DFT results

compound & symmetry & system & functional & remark & result \\
\hline
aqueous [MoOF(OH)3(H2O)]⁻ & - & distorted octahedral, doublet & ωB97M-V/SMD//B3LYP-D4 with no outer waters & - & HOMO energy level (E$_{HOMO}$) -8.327 eV; orbital energy of the possibly diffuse LUMO 0.730 eV; continuum solvation energy -327.6 kJ mol⁻¹; molecular dipole moment referenced to the center of mass 9.54 D \\
gas-phase fragmentation of MgCl(NiPr$_{2}$)⁺ to Cl⁺ and neutral Mg(NiPr$_{2}$) & - & - & ωB97M-V//ωB97X-D3(BJ) & not checked against measurements & D(0 K) 10.72 eV \\
R-3c α-Ga$_{2}$O$_{3}$ with 1.56% Ta_Ga (Ta concentration 6.5×10²⁰ cm⁻³) & - & periodic array of neutral dopants, at the undoped r2SCAN lattice, site symmetry 1 & r2SCAN meta-GGA & not checked against measurements; another form is close in energy, and other methods may prefer it & average relative change in lattice parameter for an unconstrained cell 0.285 %; eigenstrain along the c axis 0.267 %; stress-free strain perpendicular to c 0.294 %; linear lattice dilation per unit dopant density 4.40 Å3; calculated bandgap variation arising from impurity-induced lattice strain alone -0.096 eV \\
β-Ga2O3 & C2/m & Pd on Ga's site, charge -1, spin 1, on the Ga site with 6 O at a mean 2.00 Å, about Cs symmetry, nucleus: Ga with 4 O at 1.79 to 1.87 Å, 3.4 Å from the atom with the most spin, mean of 2 alike & HSE06 hybrid DFT & the isotropic part lacks core polarization & Fermi contact term for ⁶⁹Ga 9.47 MHz; Ga-69 dipolar hyperfine constant A$_{dip}$ (A∥ = A$_{iso}$ + 2A_dip) 1.01 MHz \\
exit-channel complex of the protolysis MoH$_{2}$Cl$_{2}$(g) + H$_{2}$(g) → MoH$_{3}$Cl(g) + HCl(g) & - & triplet spin state & PBE0-D3(BJ)//ωB97X-D3(BJ) & not checked against measurements & H(298 K) − ΣH(free reactants, 298 K) 97.5 kJ mol⁻¹ \\
zinc-blende GaAs & F-43m & B on Ga's site next to O on As's site, charge -1, Cs symmetry, local vibrational mode: the 2nd highest of 4 & RPBE at r²SCAN's lattice & - & ω$_{harm}$ (64-site cell, 1 k-point) 550 cm⁻¹ \\
bixbyite In2O3 & Ia-3 & Ga on In's site next to a vacancy of In, on the In site with 6 O neighbours at a mean 2.19 Å and the In site with 6 O neighbours at a mean 2.19 Å, net spin 0 μB at charge -1 and 1 μB at charge -2, in a metastable form at charge -1 & HSE06 hybrid DFT & a lower electronic state was found; one charge is never the lowest (negative U); from an extrapolated curve; such values missed their lab check & reorganization energy in charge state -2, from the optimized geometry of charge state -1 3.64 eV \\
amorphous InGaZnO$_{4}$ with 6.9 OH/nm² & - & band of the Mo-O stretch of O bonded to Ga and Mo (mixed with the Ga-O stretch of O bonded to Ga and Mo; bend of OH bonded to two Zn; one mode per cell) at the reacting site before the step O-MoO2Cl* + H2O → O-MoO2(OH)* + HCl (earlier: MoO2Cl2 binds at O-H and loses Cl as HCl), cell covering 1.2 square nanometres & DFT (PBEsol) & not checked against measurements; one small patch, and a learned potential made the glass & I$_{IR}$ per cell (E ⊥ surface) 6.6 km/mol \\